Computed values

indium monoantimonide, substitutional Zr on the In site (Zr_In) by DD-RSH-CAM -> distance between Zr and its nearest neighbor Sb in the +1 charge state 2.81 Å, Zr dopant offset from the lattice site at q = +1 0.14 Å
aluminium antimonide, substitutional Zr on the Al site (Zr_Al) by HSE -> distance between Zr and its nearest neighbor Sb in the +1 charge state 2.78 Å, Zr dopant offset from the lattice site at q = +1 0.17 Å